Simulation summary

r²SCAN with HSE06 band edges gives a vacancy on the O sublattice in Na2CaZrSi2O7F2 (P21/c) (4e site at (0.13, 0.52, 0.23), most favorable growth conditions for the defect) (remark: further charges may be stable) a formation energy ΔE_f with the Fermi level at the center of the bandgap of 0.47 eV.

r2SCAN gives the (010) surface of LaSi (Cmcm) (terminated by La over 2 Si) a surface energy per unit area of 0.90 J/m2.